Simulation summary

Formula  System  Functional  Remark  Result
bixbyite Y2O3  Co at an interstitial site (Co(i))  hybrid DFT (HSE06)  a lower state may be missing; less sure for a partly filled d or f shell; a charge may not be stable; the carriers may be the host's own; the host's gap may be too narrow; this method missed its lab check  charge-state transition level (4+/3+) referenced to the VBM 0.07 eV; charge-state transition level (4+/3+) under the CBM 5.59 eV; charge-state transition level (-/2-) referenced to the VBM 5.52 eV; charge-state transition level (-/2-) under the CBM 0.14 eV
bixbyite In2O3  F–Zn defect pair (F(i)–Zn(In)), charge-state-specific ground-state geometry  hybrid DFT (HSE06)  the pair may not be bound; not checked against measurements  charge-state transition level (-/2-) referenced to the VBM 1.70 eV; pressure dependence of the (-1/-2) level above EV, d(ET − EV)/dP 1 meV/GPa; pressure coefficient of the (-1/-2) transition level relative to the conduction band, as depth below the CBM 36 meV/GPa
zircon-type HfSiO4  Ni at an interstitial site (Ni(i))  hybrid DFT (HSE06)  a lower state may be missing; less sure for a partly filled d or f shell; a charge may not be stable; the host's gap may be too narrow; this method missed its lab check  charge-state transition level (3+/2+) referenced to the VBM 0.27 eV; charge-state transition level (3+/2+) under the CBM 6.98 eV
cubic diamond (C)  Be–As defect pair (BeC–AsC), charge-state-specific ground-state geometry  DD-r²SCAN  -  charge-state transition level (0/-) referenced to the VBM 2.25 eV; pressure dependence of the (0/-1) level above EV, d(ET − EV)/dP 7 meV/GPa; pressure coefficient of the (0/-1) transition level relative to the conduction band, as depth below the CBM -1 meV/GPa